Simulation summary

| Compound | Symmetry | Case | Theory | dNN(Be–Si) at q = 0 [Å] | Beryllium displacement from the lattice site in the 0 charge state [Å] | dNN(Be–Si) at q = -1 [Å] | Beryllium displacement from the lattice site in the -1 charge state [Å] |
|---|---|---|---|---|---|---|---|
| tetragonal ordered Ge₀.₂₅Si₀.₇₅ | P4̄m2, #115 | Be replacing Si (BeSi), chemically ordered alloy, 2g lattice site, coordination shell of 2 Si and 2 Ge with mean radius 2.38 Å | DD-RSH-CAM | 2.18 | 0.10 | 2.20 | 0.04 |